Calculations on a neutral Ga atom on Si's site in H-covered 4H-SiC(0001) (0.98 nm² cell) with RPBE//r2SCAN+rVV10 (remark: r2SCAN+rVV10 missed its lab check; a state is metallic, and so sensitive to the k-mesh) yield a segregation energy from the fifth atomic layer to the top atomic layer (negative if favourable) of 0.06 eV, a segregation energy from the fifth atomic layer to the third atomic layer (negative if favourable) of 0.01 eV and a segregation energy from the fifth atomic layer to the top atomic layer, with that site's H gone to the gas as ½ H2 (negative if favourable) of -0.92 eV.

Calculations on a neutral B atom on Si's site in H-covered (11-20) face of 4H-SiC (1.07 nm² cell) with rev-vdW-DF2//r2SCAN+rVV10 (remark: r2SCAN+rVV10 missed its lab check; may include the trapping of the dopant's carrier) yield a segregation energy from the fifth atomic layer to the top atomic layer (negative if favourable) of -0.61 eV, a fifth-to-third atomic layer segregation energy ΔE_seg (negative when energetically favored) of 0.02 eV, a segregation energy from the fifth atomic layer to the fourth atomic layer (negative if favourable) of -0.01 eV and a segregation energy from the fifth atomic layer to the top atomic layer, with that site's H gone to the gas as ½ H2 (negative if favourable) of -1.83 eV.

With rev-vdW-DF2//r2SCAN+rVV10, we obtain for a neutral In atom on Ga's site in clean GaN(11-20) (1.14 nm² cell) (remark: r2SCAN+rVV10 missed its lab check) a segregation energy from the fifth atomic layer to the top atomic layer (negative if favourable) of -0.36 eV, a segregation energy from the fifth atomic layer to the second atomic layer (negative if favourable) of -0.06 eV, a fifth-to-third atomic layer segregation energy ΔE_seg (negative when energetically favored) of -0.07 eV and a segregation energy from the fifth atomic layer to the fourth atomic layer (negative if favourable) of 0.03 eV.

With r2SCAN+rVV10, we obtain for a neutral S atom on C's site in 4H-SiC(000-1) covered by adsorbed hydrogen (0.98 nm² cell) (remark: this method missed its lab check; other bonds change too; the dopant has lost some of that site's bonds) a segregation energy from the fifth atomic layer to the top atomic layer (negative if favourable) of -1.68 eV.

Calculations on a neutral O atom on N's site in GaN(11-20) surface without adsorbates (1.14 nm² cell) with r2SCAN+rVV10 (remark: this method missed its lab check; may include the trapping of the dopant's carrier) yield a segregation energy from the fifth atomic layer to the top atomic layer (negative if favourable) of -1.41 eV, a fifth-to-third atomic layer segregation energy ΔE_seg (negative when energetically favored) of -0.35 eV and a segregation energy from the fifth atomic layer to the fourth atomic layer (negative if favourable) of -0.17 eV.

Calculations on a neutral P atom on C's site in H-covered 4H-SiC(000-1) (0.98 nm² cell) with r2SCAN+rVV10 (remark: this method missed its lab check; a state is metallic, and so sensitive to the k-mesh) yield a segregation energy from the fifth atomic layer to the top atomic layer (negative if favourable) of -0.84 eV, a segregation energy from the fifth atomic layer to the third atomic layer (negative if favourable) of -0.17 eV and a segregation energy from the fifth atomic layer to the top atomic layer, with that site's H gone to the gas as ½ H2 (negative if favourable) of -2.68 eV.

Calculations on a neutral Si atom on Ga's site in GaN(11-20) surface without adsorbates (1.14 nm² cell) with RPBE//r2SCAN+rVV10 (remark: r2SCAN+rVV10 missed its lab check; the reference has a trapped carrier, so it depends on that one's depth) yield a segregation energy from the fifth atomic layer to the top atomic layer (negative if favourable) of -0.40 eV, a segregation energy from the fifth atomic layer to the second atomic layer (negative if favourable) of -0.59 eV, a fifth-to-third atomic layer segregation energy ΔE_seg (negative when energetically favored) of -0.35 eV and a segregation energy from the fifth atomic layer to the fourth atomic layer (negative if favourable) of -0.15 eV.

With rev-vdW-DF2//r2SCAN+rVV10, we obtain for a neutral In atom on Al's site in clean (11-20)-oriented AlN surface (1.07 nm² cell) (remark: r2SCAN+rVV10 missed its lab check) a segregation energy from the fifth atomic layer to the top atomic layer (negative if favourable) of -0.82 eV, a segregation energy from the fifth atomic layer to the second atomic layer (negative if favourable) of -0.06 eV, a segregation energy from the fifth atomic layer to the third atomic layer (negative if favourable) of -0.10 eV and a segregation energy from the fifth atomic layer to the fourth atomic layer (negative if favourable) of 0.02 eV.

With r2SCAN+rVV10, we obtain for a neutral Ga atom on Al's site in clean (11-20)-oriented AlN surface (1.07 nm² cell) (remark: this method missed its lab check) a segregation energy from the fifth atomic layer to the top atomic layer (negative if favourable) of -0.29 eV, a segregation energy from the fifth atomic layer to the second atomic layer (negative if favourable) of 0.04 eV, a segregation energy from the fifth atomic layer to the third atomic layer (negative if favourable) of -0.03 eV and a segregation energy from the fifth atomic layer to the fourth atomic layer (negative if favourable) of 0.00 eV.

Calculations on a neutral Sn atom on Si's site in 4H-SiC(11-20) covered by adsorbed hydrogen (1.07 nm² cell) with r2SCAN+rVV10 (remark: this method missed its lab check) yield a segregation energy from the fifth atomic layer to the top atomic layer (negative if favourable) of -0.77 eV, a segregation energy from the fifth atomic layer to the second atomic layer (negative if favourable) of -0.22 eV, a segregation energy from the fifth atomic layer to the third atomic layer (negative if favourable) of -0.07 eV and a segregation energy from the fifth atomic layer to the fourth atomic layer (negative if favourable) of -0.01 eV.